DFT results

Within r2SCAN, ordered PtIn0.5Ga1.5 (space group Pn-3m) is found to have an alloy formation enthalpy from the Fm-3m parent compounds PtIn2 and PtGa2 of 54.94 meV atom⁻¹.